Simulation summary

Q: What does BEEF-vdW give for a sheet of Sn3ZnO4 (space group Amm2) (1 layer)?
A: The directionally averaged hole effective mass (harmonic mean) is 5.297 m₀.

Q: What does r2SCAN meta-GGA give for MgHgGePbP4 (space group I-4)?
A: The directionally averaged hole effective mass (harmonic mean) is 0.112 m₀, the VRH shear modulus G is 30.92 GPa, the Hill-averaged Young's modulus is 79.85 GPa, the elastic tensor component C11 is 94.31 GPa, the elastic tensor component C12 is 50.94 GPa and the elastic tensor component C13 is 50.39 GPa.

Task: estimate the BEEF-vdW result for BeZnTeS (space group Cm, No. 8) (remark: doubtful).
Answer: directionally averaged hole effective mass (harmonic mean) 0.334 m₀

Q: What does rSCAN give for a nanosheet of Y2CI2 (space group R-3m, No. 166) (2 layers)?
A: The directionally averaged hole effective mass (harmonic mean) is 0.366 m₀.

Q: What does DFT (PBEsol) give for Be2GeSiAs2P2 (space group P1, No. 1)?
A: The directionally averaged hole effective mass (harmonic mean) is 0.262 m₀, the VRH shear modulus G is 60.86 GPa, the Hill-averaged Young's modulus is 147.8 GPa, the highest Γ-point phonon frequency of the simulation cell is 603.3 1/cm, the mixing enthalpy with respect to I-4 Be2GeSiP4 and I-4 Be2GeSiAs4 is 2.970 meV per atom and the Poisson's ratio from the Hill-averaged bulk and shear moduli is 0.214.

Q: What does r2SCAN meta-GGA give for InGaAl4Sb2As4 (space group Cm, No. 8)?
A: The directionally averaged hole effective mass (harmonic mean) is 0.174 m₀ and the mixing enthalpy with respect to Cm InGaAl4Sb6 and Cm InGaAl4As6 is 27.80 meV per atom.

Task: estimate the DFT (PBEsol) result for BaInAlTe4 (space group P4/nbm, No. 125).
Answer: directionally averaged hole effective mass (harmonic mean) 0.729 m₀

Task: estimate the LDA+U result for ZnGa2S2Se2 (space group P1).
Answer: directionally averaged hole effective mass (harmonic mean) 0.345 m₀